| compound | symmetry | system | theory | remark | result | measured |
|---|---|---|---|---|---|---|
| triclinic Ag2SnAsSe4 | P1 | neutral V_Ag (site 1 of 2), calculated in a cell of 32 atoms | N12 | doubtful: the cells may differ in a second way, such as a distortion that only some of them made, so their differences needn't come from the stated change | D(E) averaged from about 0.4 eV below to about 0.4 eV above E_F 0.315 states/eV per atom | - |
| monoclinic V2MnPd6 | C2/m | - | r²SCAN | - | shortest interatomic contact 2.596 Å | - |
| tetragonal MgCe6Sn | P4/mmm | - | PBEsol | - | E_f -0.09 eV atom⁻¹ | - |
| Cu2ZnAl2 | Pmmn | - | PBEsol | - | compression modulus 114 GPa | - |
| Mn2PAs | Pmn21 | (100) surface, 9.7 Å film | PBEsol | - | E_vac − E_F 4.65 eV | - |
| rhombohedral Al2SnBr6 | R3 | - | SOGGA11 | doubtful: it includes the strain energy of another functional's geometry | E_f -0.87 eV atom⁻¹ | - |
| tetragonal ordered Hg0.5Zn0.5Se0.75Te0.25 | P-4m2 | neutral Se_Te, relative to the pure elements, supercell of 32 atoms | PET-OMat-S (machine-learned potential) | - | formation energy -0.20 eV | - |
| Nb3Fe7CoAl | P3m1 | neutral Nb vacancy (next to 3 Al, 3 Co, 9 Fe and 1 Nb), 36-atom cell, from the pure elements | PBEsol | not the ground state | formation energy 3.51 eV | - |
| triclinic Au7Sb3 | P-1 | neutral Au_Sb (10-fold site), Au-rich case, periodic cell with 30 atoms | SevenNet-l3i5 (machine-learned potential) | - | formation energy 0.06 eV | - |
| Mo3Re2S10 | Cm | neutral Mo vacancy (site 2 of 3), 30-atom cell | HSEsol+SOC | doubtful: the average over energy may be far from the value at the Fermi level itself, and can even change the other way | D(E) averaged from about 0.4 eV below to about 0.4 eV above E_F 0.130 states/eV per atom | - |
| tetragonal Mg6LaIn2 | P4/mmm | Cd_In, on 1 of 8 sublattice sites | PBEsol | - | D(E) averaged from about 0.4 eV below to about 0.4 eV above E_F 0.433 states/eV per atom | - |
| trigonal SnPt2SSe5 | P3m1 | neutral V_Se (site 2 of 5), relative to the pure elements, supercell of 36 atoms | SCAN+rVV10 | doubtful: it includes the strain energy of another functional's geometry | formation energy 2.38 eV | - |
| tetragonal Zr2PdGa | P4/mmm | - | SevenNet-l3i5 (machine-learned potential) | doubtful: it relaxed to a cell whose proportions differ from the given one's by over 8% | Hill shear modulus 18.73 GPa; modulus of elasticity (Hill average) 53.49 GPa; C11 130.9 GPa; C12 112.7 GPa; C13 137.4 GPa; C33 177.3 GPa | - |
| orthorhombic Hf2Nb2CN2 | Imm2 | neutral V_N (site 1 of 2), relative to the pure elements, supercell of 35 atoms | PET-OMAD-S (machine-learned potential) | - | formation energy 3.17 eV | - |
| hexagonal Nb3Te4 | P63/m | - | PBEsol+DMFT | - | maximum PM-phase persistent d-shell moment 0.136 μB; maximum instantaneous local moment of a d shell 1.727 μB; mass enhancement factor 1.117 | - |
| PdSnSe4 | - | two-dimensional structure | EV93 | - | IP 5.30 eV | - |
| tetragonal LaFeCN | P4/nmm | (100)-oriented surface, thickness t = 9.0 Å | MS1 | - | D(E) averaged from about 0.2 eV below to about 0.2 eV above E_F 0.454 states/eV per atom | - |
| Ta2Pd4Au3 | C2/m | (100) surface, 8.4 Å film | HSEsol | - | E_vac − E_F 4.11 eV | - |
| PbSb2O6-type manganese(II) antimonate | - | (11-20)-oriented surface, thickness t = 10.4 Å | r²SCAN+rVV10 | doubtful: it includes the strain energy of another functional's geometry | surface formation energy 1.68 J/m² | - |
| hexagonal ordered Hf0.5Zr0.5As0.5P0.5 | P-6m2 | (11-20)-oriented surface, thickness t = 5.5 Å | PBEsol | - | E_vac − E_F 4.08 eV | - |
| tetragonal Ba2TiMoO6 | I4/mmm | Cl_O, on 1 of 18 sublattice sites | HSE06 | doubtful: the cells may differ in a second way, such as a distortion that only some of them made, so their differences needn't come from the stated change | D(E) averaged from about 0.4 eV below to about 0.4 eV above E_F 0.162 states/eV per atom | - |
| orthorhombic ordered Al0.75In0.25N | Amm2 | - | PBEsol | - | compression modulus 171 GPa | - |
| tetragonal MgCuP | P4/nmm | (001)-oriented surface, thickness t = 6.1 Å | HSE06 | - | surface formation energy 0.80 J/m² | - |
| rhombohedral ordered Hg0.8Zn0.2Se0.4Te0.6 | R3m | (11-20)-oriented surface, thickness t = 6.6 Å | LDA | - | IP 5.27 eV | - |
| cubic Cs2KRhF6 | Fm-3m | (110)-oriented surface, thickness t = 6.4 Å | PBEsol | - | surface formation energy 0.33 J/m² | - |
| rhombohedral Ir4Ni | R-3m | (10-11)-oriented surface, thickness t = 4.6 Å | vdW-DF | - | calculated VBM–CBM gap 0.00 eV | - |
| orthorhombic ordered Ga0.8Al0.2As | Imm2 | (100)-oriented surface, thickness t = 6.0 Å | PBEsol | - | calculated smallest valence-to-conduction band gap at the same k-point 0.474 eV | Ga0.8Al0.2As (alloy, F-43m): band gap = 1.7 eV (film, host layers of quantum well solar cell) |
| orthorhombic CrCl2I | Cmcm | - | r²SCAN+rVV10 | not the ground state; doubtful | hole conductivity effective mass (directional harmonic mean) 3.519 m0 | - |
| FePtPdNi | I-4m2 | (100) surface, 5.7 Å film | PBEsol | doubtful | spin polarisation in the vicinity of the Fermi level -68.47 % | - |
| Ti2Ir5Rh | I4/mmm | - | PET-MAD-S 1.6 (machine-learned potential) | - | compression modulus 254 GPa | - |
| Cs2GeSeTe | P21/m | (010) surface, 8.8 Å film | PBEsol | - | conduction band minimum below the vacuum level 2.26 eV | - |
| triclinic K2AsHF6 | P1 | neutral V_F (site 5 of 6), calculated in a cell of 30 atoms | r²SCAN | - | total magnetization of the cell 1 μB; largest single-site spin moment (m_max) 0.209 μB | - |